compound; case; functional; remark; result
bare Ru(0001) slab; O atom (bonded to C and Hf) of intact adsorbed Hf(OtBu)4, at a coverage of 0.63/nm²; r2SCAN ΔSCF on r2SCAN+rVV10 geometries; its lab check passed, but had no case like this; O 1s binding energy (referenced to the Fermi level, calibrated to one measured line) 530.87 eV
hydroxylated α-Al2O3(0001), with 15.3 bridging OH per nm²; "surface O atom (bonded to 2 Al, and to Si of the adsorbate; 0.1 Å above the adsorbate-free surface's top heavy atom; one of 2 alike) beside the adsorbed product of the step O-H* + O-Si(SiCl3)Cl2* → (O)2Si(SiCl3)Cl* + HCl (earlier: Si2Cl6 binds at O-H and loses Cl as HCl; SiCl3 = trichlorosilyl), coverage 0.73 per nm²"; HSE06 ΔSCF on r2SCAN+rVV10 geometries; "its lab check passed, but had no case like this; the product may have lower forms"; "O 1s BE (vs. E_vac of the adsorbate-free surface, one-point calibration to experiment) 534.98 eV; oxygen 1s core-electron binding energy shift (ΔCEBE) from the same level in the substrate 0.83 eV"
dehydrated amorphous SiO2 surface exposing strained silicon atoms and bearing 1.4 free OH groups per square nanometer; "surface O atom (bonded to 2 Si, and to Zr of the adsorbate; 0.6 Å below the adsorbate-free surface's top heavy atom) beside intact adsorbed ZrCp(NMe2)3, at a coverage of 0.69/nm²"; HSE06 ΔSCF on r2SCAN+rVV10 geometries; "its lab check passed, but had no case like this; one small patch, and a learned potential made the glass; the surface is metastable, as it has a lower form; partly dissociated, with a bond stretched by over 18%; at best metastable, as a reacted form is lower"; "O 1s BE (vs. E_vac of the adsorbate-free surface, one-point calibration to experiment) 537.07 eV; oxygen 1s core-electron binding energy shift (ΔCEBE) from the same level in the substrate -1.09 eV"
hydroxyl-covered monoclinic ZrO2(-111) with a bridging OH density of 4.5 × 10¹⁴ cm⁻²; "surface O atom (bonded to 3 Zr, and to Zr of the adsorbate; 1.0 Å below the adsorbate-free surface's top heavy atom; one of 2 alike) beside the adsorbed product of the step O-H* + O-Zr(NMe2)3* → (O)2Zr(NMe2)2* + HNMe2 (earlier: Zr(NMe2)4 binds at O-H and loses NMe2 as HNMe2), at a coverage of 0.75/nm²"; HSE06 ΔSCF on r2SCAN+rVV10 geometries; "its lab check passed, but had no case like this; the product may have lower forms"; "O 1s BE (vs. E_vac of the adsorbate-free surface, one-point calibration to experiment) 534.27 eV; oxygen 1s core-electron binding energy shift (ΔCEBE) from the same level in the substrate -0.37 eV"